Calculated properties

- clean (010) face of orthorhombic NiSi (Pnma, shortest axis b), Cl atom (bonded to Si, and to Ni of the surface) of intact adsorbed SiCl2, adsorbate coverage of 0.89 per nm²: r²SCAN ΔSCF on r²SCAN+rVV10 geometries (remark: its lab check passed, but had no case like this; the thin slab distorts; the surface is metastable, as it has a lower form; at best metastable, as a reacted form is lower) Cl 2p3/2 BE (vs. EF, one-point calibration to experiment) 199.23 eV
- (101) surface of α-cristobalite SiO2 bearing 2.4 trimethylsiloxy and 2.4 OH groups per square nanometer, Cl atom (bonded to Nb; Cl-Nb 2.32 Å; one of 4 alike) of intact adsorbed NbCl5, adsorbate coverage of 0.61 per nm²: HSE06 ΔSCF on r²SCAN+rVV10 geometries (remark: its lab check passed, but had no case like this; one of several forms of this termination) Cl 2p3/2 binding energy (referenced to the vacuum level of the adsorbate-free surface, calibrated to one measured line) 203.88 eV
- clean Cu(100), Cl atom (bonded to 4 Cu of the surface) of reacted Si2Cl6 (split into Cl5Si2 (on Cu) and Cl (on Cu)), adsorbate coverage of 0.99 per nm²: r²SCAN ΔSCF on r²SCAN+rVV10 geometries (remark: its lab check passed, but had no case like this; other products may be lower) Cl 2p3/2 BE (vs. EF, one-point calibration to experiment) 198.68 eV
- clean Pt(111), Cl atom (in Cl2Si; bonded to Si; one of 2 alike) of reacted Si2Cl6 (split into Cl3Si (on Pt), Cl2Si (on Pt) and Cl (on Pt)), adsorbate coverage of 0.94 per nm²: RPBE ΔSCF on r²SCAN+rVV10 geometries (remark: its lab check passed, but had no case like this; other products may be lower) Cl 2p3/2 BE (vs. EF, one-point calibration to experiment) 198.71 eV